First-principles data

dissociative electron capture by gaseous SeOCl<sub>2</sub> to give SeOCl + Cl⁻ / CCSD(T)//ωB97X-D3(BJ) (remark: not checked against measurements) / thermochemical threshold energy at 0 K -1.33 eV
the gas-phase ion-pair formation e⁻ + SnClI2 → SnClI⁺ + I⁻ + e⁻ / ωB97M-V//ωB97X-D3(BJ) (remark: not checked against measurements) / thermochemical threshold energy at 0 K 7.08 eV
the gas-phase dissociative electron attachment e⁻ + Co(CO)2(NO)(OH2) → Co(CO)2(OH2)⁻ (as loosely held pieces) + NO / r²SCAN-D4//ωB97X-D3(BJ) (remark: not checked against measurements; a ground state's spin is unsure) / thermochemical threshold energy at 0 K 1.60 eV
gas-phase dissociative ionization e⁻ + Ru(CO)4(PMe3) → Ru(CO)4 + PMe3⁺ + 2 e⁻ / B2GP-PLYP-D3(BJ)//ωB97X-D3(BJ) (remark: not checked against measurements) / thermochemical threshold energy at 0 K 9.88 eV
gas-phase electron-impact dissociative ionization Re(OH) + e⁻ → Re⁺ + OH + 2e⁻ / ωB97M-V//ωB97X-D3(BJ) (remark: not checked against measurements; unsure, as CCSD(T) disagrees; includes a large, rough spin-orbit shift) / thermochemical threshold energy at 0 K 11.50 eV
the gas-phase dissociative electron attachment e⁻ + OsI3 → OsI2⁻ + I / CCSD(T)//ωB97X-D3(BJ) (remark: not checked against measurements) / thermochemical threshold energy at 0 K -0.84 eV
gas-phase dissociative electron attachment e⁻ + ZrEt4 → ZrEt3⁻ + C2H5 / r²SCAN-D4//ωB97X-D3(BJ) (remark: not checked against measurements) / thermochemical threshold energy at 0 K 2.35 eV
F⁻ + MoSF<sub>3</sub>⁺ ion-pair channel of gas-phase MoSF<sub>4</sub> under electron impact / CCSD(T)//ωB97X-D3(BJ) (remark: not checked against measurements; some of this molecule's thresholds have a large triples correction) / thermochemical threshold energy at 0 K 9.60 eV
the gas-phase dissociative ionization e⁻ + GaMe(SH) → GaMe + SH⁺ + 2 e⁻ / B2GP-PLYP-D3(BJ)//ωB97X-D3(BJ) (remark: not checked against measurements) / thermochemical threshold energy at 0 K 12.34 eV
gas-phase dissociative electron attachment e⁻ + Hf(vinyl)4 → Hf(vinyl)3⁻ + C2H3 / PBE0-D3(BJ)//ωB97X-D3(BJ) (remark: not checked against measurements) / thermochemical threshold energy at 0 K 3.26 eV
dissociative electron ionisation of an isolated AsF<sub>2</sub>Cl molecule into AsFCl⁺, atomic fluorine and 2 outgoing electrons / r²SCAN-D4//ωB97X-D3(BJ) (remark: not checked against measurements) / thermochemical threshold energy at 0 K 13.60 eV
gas-phase dissociative electron attachment e⁻ + InCl2(Me-amd) → InCl(Me-amd)⁻ + Cl, Me-amd: N,N'-dimethylacetamidinato / PBE0-D3(BJ)//ωB97X-D3(BJ) (remark: not checked against measurements) / thermochemical threshold energy at 0 K 1.87 eV
the gas-phase dissociative ionization e⁻ + 4-MeOC6H4NH2 → C6H6N⁺ (SMILES Nc1cc[c]cc1) + OCH3 + 2 e⁻, parent molecule: 4-methoxyaniline / B2GP-PLYP-D3(BJ)//ωB97X-D3(BJ) (remark: this method's mean absolute error is over its lab check's limit) / thermochemical threshold energy at 0 K 11.95 eV
the gas-phase dissociative electron attachment e⁻ + Cu(acac)(PF3) → Cu(acac) + PF3⁻, acac: acetylacetonato / r²SCAN-D4//ωB97X-D3(BJ) (remark: not checked against measurements) / thermochemical threshold energy at 0 K 1.99 eV
the gas-phase ion-pair formation e⁻ + WOCl4(C2H4) → WOCl3(C2H4)⁺ + Cl⁻ + e⁻ / r²SCAN-D4//ωB97X-D3(BJ) (remark: not checked against measurements) / thermochemical threshold energy at 0 K 7.05 eV
dissociative electron ionisation of an isolated InFI molecule into InF⁺, atomic iodine and 2 outgoing electrons / r²SCAN-D4//ωB97X-D3(BJ) (remark: not checked against measurements) / thermochemical threshold energy at 0 K 10.82 eV
appearance of H⁺ from gaseous BHI₂ under electron impact (co-products: BI₂ + 2 e⁻) / ωB97M-V//ωB97X-D3(BJ) (remark: not checked against measurements) / thermochemical threshold energy at 0 K 17.83 eV
the gas-phase dissociative electron attachment e⁻ + Al(C5Me5)Me2 → AlMe2⁻ + C5Me5 / r²SCAN-D4//ωB97X-D3(BJ) (remark: not checked against measurements) / thermochemical threshold energy at 0 K 2.30 eV
gas-phase dissociative ionization e⁻ + Ni(dmap)2 → Ni(dmap)⁺ + dmap + 2 e⁻, dmap: 1-dimethylamino-2-propoxo / B2GP-PLYP-D3(BJ)//ωB97X-D3(BJ) (remark: not checked against measurements) / thermochemical threshold energy at 0 K 11.19 eV
I⁻ + CBrI⁺ ion-pair channel of gas-phase CBrI<sub>2</sub> under electron impact / PBE0-D3(BJ)//ωB97X-D3(BJ) (remark: not checked against measurements) / thermochemical threshold energy at 0 K 7.35 eV
the gas-phase ion-pair formation e⁻ + W(PF3) → W⁺ + PF3⁻ + e⁻ / CCSD(T)//ωB97X-D3(BJ) (remark: not checked against measurements; a ground state's spin is unsure) / thermochemical threshold energy at 0 K 8.94 eV
dissociative electron ionisation of an isolated MoClI molecule into MoCl⁺, atomic iodine and 2 outgoing electrons / CCSD(T)//ωB97X-D3(BJ) (remark: not checked against measurements; includes a large, rough spin-orbit shift) / thermochemical threshold energy at 0 K 10.77 eV
gas-phase dissociative ionization e⁻ + InMe2(OH2) → InMe(OH2) + CH3⁺ + 2 e⁻ / B2GP-PLYP-D3(BJ)//ωB97X-D3(BJ) (remark: not checked against measurements) / thermochemical threshold energy at 0 K 10.82 eV
the gas-phase dissociative ionization e⁻ + SiH2(OiPr) → SiH(OiPr) + H⁺ + 2 e⁻ / CCSD(T)//ωB97X-D3(BJ) (remark: not checked against measurements) / thermochemical threshold energy at 0 K 15.87 eV
the gas-phase dissociative electron attachment e⁻ + In(allyl)Me → In(allyl)⁻ + CH3 / B2GP-PLYP-D3(BJ)//ωB97X-D3(BJ) (remark: not checked against measurements) / thermochemical threshold energy at 0 K 0.53 eV
I⁺ + Cl + 2e⁻ channel of gas-phase ICl electron ionization / B2GP-PLYP-D3(BJ)//ωB97X-D3(BJ) (remark: not checked against measurements) / thermochemical threshold energy at 0 K 12.23 eV
gas-phase dissociative electron attachment e⁻ + c-C4F8O → C4F7O (SMILES F[C]1OC(F)(F)C(F)(F)C1(F)F) + F⁻, parent molecule: octafluorotetrahydrofuran / r²SCAN-D4//ωB97X-D3(BJ) (remark: not checked against measurements) / thermochemical threshold energy at 0 K 1.76 eV
gas-phase dissociative ionization e⁻ + SiF3(OPh) → SiF3 + OPh⁺ + 2 e⁻ / ωB97M-V//ωB97X-D3(BJ) (remark: not checked against measurements) / thermochemical threshold energy at 0 K 13.16 eV
gas-phase dissociative electron attachment e⁻ + Si(iPr)F2 → SiF2 + iPr⁻ / ωB97M-V//ωB97X-D3(BJ) (remark: not checked against measurements) / thermochemical threshold energy at 0 K 1.60 eV
gas-phase dissociative ionization e⁻ + BH3(thf) → BH2(thf)⁺ + H + 2 e⁻, thf: tetrahydrofuran / B2GP-PLYP-D3(BJ)//ωB97X-D3(BJ) (remark: not checked against measurements) / thermochemical threshold energy at 0 K 8.81 eV
the gas-phase dissociative ionization e⁻ + NbBr4 → NbBr3⁺ + Br + 2 e⁻ / CCSD(T)//ωB97X-D3(BJ) (remark: not checked against measurements) / thermochemical threshold energy at 0 K 11.19 eV
gas-phase dissociative electron attachment e⁻ + Ta(NtBu)(NEtMe)3 → Ta(NtBu)(NEtMe)2 + NEtMe⁻ / ωB97M-V//ωB97X-D3(BJ) (remark: not checked against measurements) / thermochemical threshold energy at 0 K 3.43 eV